Within r2SCAN molecular dynamics, the recoil ejection of H from the surface of H-passivated Si(110) (initially one H per top-layer Si) with HF added at a coverage of 3.2 nm⁻² (H coordinated to 1 Si of the surface and sitting 0.03 Å below the top atom, one run after a 4.369 eV kick straight out along the normal, lateral cell area 1.25 nm², 0 K) is found to have a peak restoring force on H of 2.86 eV/Å, a H rise at F_max of 0.80 angstrom, an angle between the flight direction and the surface normal as the H comes clear of 46 °, a lateral kinetic energy of the H atom as it clears the surface of 0.23 eV, an E_kin of the slab at the instant the ejected H clears the surface of 0.06 eV and a largest slab-atom displacement at the moment the ejected H comes clear of 0.18 angstrom. The recoil ejection of H from the surface of rearranged form of amorphous HfO2 with F, then modified (added HF: 0.8 per nm²) (H coordinated to 1 O of the surface and sitting 2.64 Å below the top atom, one run after a 7.959 eV kick straight out along the normal, lateral cell area 1.19 nm², 0 K) was studied in r2SCAN molecular dynamics (remark: a learned potential made the glass), where its peak restoring force on H equals 4.69 eV/Å, its H rise at F_max equals 1.25 angstrom, its angle between the flight direction and the surface normal as the H comes clear equals 68 °, its lateral kinetic energy of the H atom as it clears the surface equals 1.55 eV, its E_kin of the slab at the instant the ejected H clears the surface equals 0.19 eV and its largest slab-atom displacement at the moment the ejected H comes clear equals 0.28 angstrom.